Calculated properties

Calculations on rhombohedral Y2CoNiSe6 (R-3, rhombohedral) with DFT (PBEsol) yield an enthalpy of formation of -0.99 eV atom⁻¹.
Calculations on orthorhombic RhAsTe (Pca21, orthorhombic) with DFT (PBEsol) (remark: without LO-TO splitting) yield a highest-frequency Γ mode without LO–TO splitting of 257 cm⁻¹.
Calculations on rhombohedral ordered Ge0.5Si3.5C (R3m, rhombohedral) with r2SCAN+SOC yield a mean atomic volume of 16.4 A^3/atom.
Calculations on hexagonal Pt2B (P63/mmc, hexagonal) (+1.5% biaxial strain in the (0001) plane) with PET-OMat-S (machine-learned potential) yield a lowest ω_opt(Γ) (< 0 if imaginary) of 25.06 cm⁻¹.
With DFT (PBEsol), we obtain for delafossite PdCoO2 a mean atomic volume of 10.1 A^3/atom.
With HSE06+D3, we obtain for monoclinic TiSe2I2 (C2/m, monoclinic) a mean atomic volume of 30.6 A^3/atom.
With PBEsol+DMFT, we obtain for tetragonal TaNiAl2 (P4/mmm, tetragonal) a computed VBM–CBM gap of 0.00 eV.
Experimentally, Ag2CdSnSe4 (orthorhombic, Cmc21) has a formation enthalpy of -300.8 kJ/mol (298 K, EMF). Calculations on tetragonal Ag2CdSnSe4 (I-42m, tetragonal) with r2SCAN+rVV10 yield an enthalpy of formation of -0.38 eV atom⁻¹.
With HSEsol, we obtain for rhombohedral ordered MnS0.4Te0.6 (R3m, rhombohedral) (remark: not the ground state) a net magnetization of 2.50 μB/atom.
With PET-OMAD-S (machine-learned potential), we obtain for rhombohedral GaAl5N5As (R3, rhombohedral) an enthalpy of formation of -0.96 eV atom⁻¹.
Calculations on hexagonal Ta2N (P63/mmc, hexagonal) with revTPSS yield an electronic density of states near the Fermi level (within about 0.2 eV) of 0.498 states/eV per atom.
Calculations on tetragonal PbMg2H6 (P4/mmm, tetragonal) with HSE06 hybrid DFT yield a mean atomic volume of 12.7 A^3/atom.